DFT results

crystal  symmetry  case  method  result  lab value
Pb2Ti3SnW3O18  P-1, #2  -  r²SCAN  shear modulus 58 GPa; elastic modulus 149 GPa  -
Ac4IrCSeI  P3m1  wavelength: 633, thickness: 10  r2SCAN, from the optical spectrum  free-carrier plasma energy 1.79 eV  -
TlTbTe2  R-3m  -  r2SCAN+rVV10  ρ 7.48 g cm⁻³; energy relative to competing phases -54 meV per atom  density = 7.31 g/cm³ (α-NaFeO2 type, X-ray density)
Mn4FeGe3  P-31m, #162  -  r2SCAN+DMFT at 600 K with a fixed double counting, paramagnetic, with an assumed rate for phonons  DMFT resistivity at 600 K 197 μΩ·cm; DFT+DMFT thermopower S(600 K) -2 uV/K  -
Sb8Te9  P-3m1, #164  -  rev-vdW-DF2  ρ 6.33 g cm⁻³; energy relative to competing phases 1 meV per atom; density of states at the Fermi level 0.02 per eV per atom  -
PbCoGeO4  P6_3, #173  temperature: 300  Boltzmann equation in r2SCAN+U  r2SCAN+U average phonon linewidth-to-frequency ratio at 300 K 5.5 %; proportion of κ_lat carried by intermode tunnelling at 300 K calculated with r2SCAN+U 50 %  -
Pb3La2Sn3S12  Pmc21  -  r2SCAN+rVV10  total magnetic moment per atom 0.0 μ_B/atom  -
MgMo2N3  P6_3/mmc, #194  -  isotropic Eliashberg theory in r2SCAN  isotropic Eliashberg T_c (r2SCAN) 0.7 K  -
Ca3MoN3  P6_3/m, #176  -  a learned potential, on a structure that the potential relaxed and DFT didn't  volume after relaxation with a machine-learning interatomic potential instead of DFT 17.36 A^3/atom; MLIP formation energy (MLIP-relaxed structure, no DFT relaxation) -0.827 eV atom⁻¹; energy relative to competing phases from a machine-learning potential, on a geometry optimized with the potential but not with DFT 75 meV per atom  -
MgNb6O16  P1, #1  -  r²SCAN  ρ 5.04 g cm⁻³; energy relative to competing phases 61 meV per atom; cohesive energy E_c 6.58 eV atom⁻¹  -
ordered KTl2LaSe0.25S2.75  Pm, #6  -  r2SCAN+rVV10  pressure derivative of the average refractive index (dn/dP) 86.50 10⁻³ per GPa; maximum M_2 (longitudinal acoustic mode) 712.90 10⁻¹⁵ s³/kg; max. Brillouin FOM (n⁷p²/ρv) 3244.6 10⁻⁹ m² s/kg  -
CsNi2CoO6  P-31m, #162  temperature: 600, bands: hse06, carriers: electrons, doping: 19  phonons at Γ and the response to a field (r2SCAN+U+rVV10)  AMSET input static dielectric constant ε_0 9.6; effective polar-mode energy E_po 18 meV  -
Ba2Sc2O5  Pbam  -  a fit to the RPA's screening (on r2SCAN's bands)  inverse screening length 1.39 Å⁻¹  -
ZnSc8Ti9N18  R3m, #160  -  r²SCAN  ρ 4.95 g cm⁻³; energy relative to competing phases 16 meV per atom; cohesive energy E_c 6.45 eV atom⁻¹; density of states at the Fermi level 0.30 per eV per atom  -
ordered Ga2Te1.75Se1.25  P1, #1  -  r2SCAN+rVV10  calculated E_g (direct) 1.59 eV  -
Mg2W3O8  P6_3mc, #186  temperature: 300  r2SCAN+U  c-axis lattice thermal conductivity at 300 K from the Boltzmann transport equation with r2SCAN+U 11.38 W/(m K)  -
Mg2Be2TiN4  R-3m, #166  -  r²SCAN  average volume per atom 9 A^3/atom  -
Sr2Ca2Dy2NiAl2O11  C2/m, #12  -  r2SCAN, harmonic  lowest zone-center optical phonon frequency from r2SCAN (imaginary modes shown as negative) 91 1/cm; highest Γ-point phonon frequency without LO-TO splitting (r2SCAN) 868 1/cm; lowest cell-doubling phonon frequency (r2SCAN, negative if imaginary) 38 1/cm; wavenumber of the largest imaginary mode at the r²SCAN level (written as negative, 0 if absent) 0 1/cm; ω_max (r2SCAN) 900 1/cm; phonon DOS centroid (r2SCAN) 342 1/cm  -
Na2TiSe3  C2/m, #12  -  G0W0 from r2SCAN  electron energy at the onset of rapid impact ionization from G0W0 4.4 eV; fast impact ionisation onset E_onset for holes (G₀W₀) 2.9 eV; hot-electron lifetime 15 eV above the conduction band edge (G0W0) 0.50 fs  -
Ag2CdSnTe4  Pc, #7  -  HSE06  calculated band gap E_g 0.8 eV  -
GaSbSe  Pnma, #62  carriers: holes  PBEsol, with HSE06's band energies  magnitude of the Seebeck coefficient at a hole concentration of 10¹⁸ cm⁻³ in that model 380 uV/K; hole DOS effective mass from the HSE06 band structure 0.63 mₑ  -
cubic ZrV2O7  Pa-3, #205  -  r²SCAN  r2SCAN electronic dielectric constant 3.86  -
Sb2Te3  Pnma, #62  temperature: 600, bands: hse06, carriers: electrons, doping: 19  r2SCAN's bands fitted to HSE06's (with spin-orbit coupling)  HSE06 band gap of the underlying bands, including spin–orbit coupling 0.45 eV  -
Na3Al3W2O12  Ia-3d, #230  -  HSE06  calculated E_g (direct) 4.62 eV; calculated electronic band gap E_g with SOC included 4.57 eV  -
ZnInAsTe  R3m, #160  -  HSE06  calculated E_g (direct) 1.02 eV  -
Ac2AgIn  Fm-3m, #225  (331) surface plane  r2SCAN+rVV10  work function φ 3.0 eV  -
BaSr6PbBe4Ti7O26  Cm, #8  -  at 0 K, r2SCAN  max. clamped EO coefficient r_ij 44.90 pm/V; maximum clamped electro-optic figure of merit n³r 508.3 pm/V; maximum clamped n³r/ε (ε along the applied field) 8.86 pm/V  -
Si3F10  C2, #5  -  HSE06  calculated band gap E_g 3.3 eV  -
moncheite (PtTe2)  -  -  r2SCAN+D4  shear modulus 34 GPa; elastic modulus 84 GPa  -
KCdBr3  R-3, #148  -  r²SCAN  shear modulus 6 GPa; elastic modulus 18 GPa  -
Rb2Te2  P-62m, #189  -  HSE06  calculated band gap E_g 1.2 eV  -
ordered HgSe0.5S0.5  Cmmm, #65  -  r²SCAN  ΔH_f -0.2 eV atom⁻¹  -